Calculations on ScRuRhGa (space group F-43m) with DFT (r2SCAN) yield an interband ε2 (0.5 eV) of 43, an interband ε2 (0.75 eV) of 24, an interband ε2 (1 eV) of 19, an interband ε2 (1.25 eV) of 11, an interband ε2 (1.5 eV) of 16 and an interband ε2 (2 eV) of 17.

Calculations on tetragonal Au4 Ga1 Sr2 Zn2 (space group #139) with DFT (r2SCAN) yield a formation energy of -0.5 eV per atom.

With DFT (r2SCAN), we obtain for monoclinic Fe2 Nb1 Pd6 (space group #12) a field gradient Vzz (Nb) of -2.70 ×10²¹ V/m², a field gradient's asymmetry (Nb) of 0.80, a quadrupole coupling size (Nb) of 20.9 MHz, a highest NQR line (Nb) of 3.29 MHz, a field gradient Vzz (Fe) of -2.62 ×10²¹ V/m² and a field gradient's asymmetry (Fe) of 0.42.

Calculations on orthorhombic Al1 Ca2 Zn1 (space group #38) with DFT (r2SCAN) yield a permittivity at 633 nm (ε1) of -8.0 and a permittivity at 633 nm (ε2) of 9.9.

With DFT (r2SCAN), we obtain for orthorhombic Au10 Ca5 Cd2 (space group #64) a volume of 21 Å³ per atom.

With r2SCAN+rVV10, we obtain for orthorhombic Bi2 Ga1 Y5 (space group #55) a formation energy of -0.8 eV per atom.

Calculations on C10H12F6NO2P (space group P-1) with r2SCAN+rVV10 yield an energy above hull of 132 meV/atom, a cohesive energy of 4.74 eV/atom and a density of 1.84 g/cm³.

Calculations on Ti2VO4 (space group Fdd2) with r2SCAN+U yield an electron mass (along c) of 1.1 m_e, an electron mass (along a) of 2.9 m_e and an electron mass (along b) of 4.4 m_e.

With DFT (r2SCAN), we obtain for rhombohedral Cr2 Hf1 S6 Sc1 (space group #146) a quadrupole coupling size (Hf) of 41.2 MHz and a highest NQR line (Hf) of 8.82 MHz.

Calculations on orthorhombic Ag1 Fr2 Nb1 S4 (space group #70) with r2SCAN+rVV10 yield a mean Bader basin volume (Fr) of 43.2 Å³, a mean Bader basin volume (Ag) of 22.0 Å³, a mean Bader basin volume (Nb) of 13.9 Å³ and a mean Bader basin volume (S) of 34.9 Å³.

With DFT (r2SCAN), we obtain for cubic Al1 Rh1 Ru1 Zr1 (space group #216) an interband ε2 (3 eV) of 16 and an interband ε2 (5 eV) of 15.

With DFT (r2SCAN), we obtain for orthorhombic N2 Pt1 Ti4 (space group #63) an interband ε2 (0.5 eV) of 67, an interband ε2 (0.75 eV) of 49, an interband ε2 (1 eV) of 37, an interband ε2 (1.25 eV) of 30, an interband ε2 (1.5 eV) of 25 and an interband ε2 (2 eV) of 19.

Calculations on tetragonal Ag1 F8 Hg2 Y1 (space group #97) with DFT (r2SCAN) yield a hole mass (in the ab plane) of 9.1 m_e.

Calculations on trigonal Ag1 Mo1 O6 Ta1 (space group #163) with DFT (r2SCAN) yield a gap slope with pressure of -49.9 meV/GPa, a theoretical gap slope with log volume of 3.18 eV, a theoretical least direct gap slope with log volume of 2.85 eV and a hydrostatic bulk modulus of 63.8 GPa.

Calculations on monoclinic Eu2 O10 P3 (space group #8) with DFT (r2SCAN) yield a bulk modulus of 82 GPa.

With DFT (r2SCAN), we obtain for tetragonal Ca1 Ga2 Pt1 Rh1 (space group #129) an interband ε2 (3 eV) of 7.9 and an interband ε2 (5 eV) of 5.3.